compound, symmetry, method, maximum local moment m_max [μB], μ_0M_s [T], magnetic energy difference ΔE = E_other − EFM (lowest-energy other order) [meV per magnetic atom]
CuCrTi2S6, Cm, r²SCAN, 2.66, 0.00, -4